First-principles data

At the r²SCAN on r²SCAN+rVV10 geometries level, intact adsorbed AlEt3 on clean (0001) surface of ruthenium (coverage 0.99 × 10¹⁴ cm⁻²) (remark: partly dissociated, with a bond stretched by over 18%) shows a work function with the adsorbate of 4.06 eV.

According to r²SCAN on r²SCAN+rVV10 geometries, adsorbed atomic N on p(2×1)-O/Mo(110) (0.5 ML, threefold hollow) (coverage 0.89 × 10¹⁴ cm⁻²) has a work function with the adsorbate of 5.18 eV.

According to r²SCAN on r²SCAN+rVV10 geometries, reacted HF (split into F (on Al and Ru) and H (on Ru)) on clean (110) surface of RuAl (coverage 1.00 × 10¹⁴ cm⁻²) (remark: other products may be lower) has a work function with the adsorbate of 4.89 eV.